Calculated properties

gaseous TaF5(AsH3), name: (arsine)pentafluorotantalum | binary-encounter-Bethe (BEB) theory on Hartree-Fock orbitals with an ωB97M-V threshold (remark: not checked against measurements; Hartree-Fock's electronic state may differ from DFT's) | kiz (Maxwellian, Te = 2 eV) 5.9e-17 m³/s | kiz (Maxwellian, Te = 3 eV) 7.4e-16 m³/s | kiz (Maxwellian, Te = 5 eV) 7.2e-15 m³/s | kiz (Maxwellian, Te = 10 eV) 5.3e-14 m³/s